DFT results

[r2SCAN] Ag₃BaSb₂ (space group C2/m), (1 0 0) facet, t_film = 7.9 Å: specific surface energy = 0.70 J/m²
[PET-OMAD-S (machine-learned potential)] IrPtSi (space group F-43m), (110) surface, 9.9 Å film: specific surface energy = 2.29 J/m²
[HSE06] CaYAuSn (space group F-43m), (110) surface, 10.3 Å film (remark: doubtful: it includes the strain energy of another functional's geometry): specific surface energy = 0.71 J/m²
[WC] Cu₃Ni (space group I4/mmm), (1 0 0) facet, t_film = 7.1 Å (remark: doubtful: it includes the strain energy of another functional's geometry): specific surface energy = 2.31 J/m²
[r2SCAN] ordered In₀.₂₅Ga₀.₇₅ (space group I4/mmm), (1 0 0) facet, t_film = 10.2 Å: specific surface energy = 0.53 J/m²
[optB88-vdW] Pd5Zn4Al (space group P4/mmm), (110) surface, 8.8 Å film (remark: doubtful: it includes the strain energy of another functional's geometry): specific surface energy = 1.41 J/m²
[PBEsol] Ta3W2Ru (space group P4/mmm), (110) surface, 9.0 Å film: specific surface energy = 3.10 J/m²
[SCAN] lithium oxide (space group Fm3̄m), (1 1 0) facet, t_film = 14.6 Å (remark: doubtful: it includes the strain energy of another functional's geometry): specific surface energy = 1.11 J/m²
[PBEsol] NbWMo2 (space group F-43m), (110) surface, 6.7 Å film: specific surface energy = 3.25 J/m²
[r2SCAN+rVV10] hexagonal cobalt(II) sulfide, (101̄0) facet, t_film = 14.3 Å: specific surface energy = 0.98 J/m²
[PBEsol] AgInZr₂ (space group P4/mmm), (1 1 0) facet, t_film = 8.8 Å: specific surface energy = 1.58 J/m²
[PBEsol] GdVO3 (space group Pnma), (100) surface, 5.6 Å film (remark: not the ground state): specific surface energy = 1.38 J/m²
[HSEsol+SOC] ordered Ta₀.₅Nb₀.₅W (space group P4/mmm), (1 1 0) facet, t_film = 9.1 Å (remark: doubtful: it includes the strain energy of another functional's geometry): specific surface energy = 3.31 J/m²
[MACE-MPA-0 (machine-learned potential)] BNb₄Si (space group P4/mcc), (1 0 1) facet, t_film = 7.6 Å: specific surface energy = 2.40 J/m²
[r2SCAN+rVV10] C₂N₂Ti₅V₃ (space group Cm), (0 1 0) facet, t_film = 10.2 Å: specific surface energy = 2.70 J/m²
[r2SCAN] Mn₆MoTi₅ (space group Immm), (0 0 1) facet, t_film = 12.5 Å (remark: doubtful): specific surface energy = 1.81 J/m²